Computed values

Within DFT-r2SCAN, MgCdHgS₃ (space group Imm2) is found to have a volume of 24.6 Å³ per atom.
Within PET-MAD-S 1.6 (machine-learned potential), KPtF6 (space group R-3m) is found to have a volume of 14.8 Å³ per atom.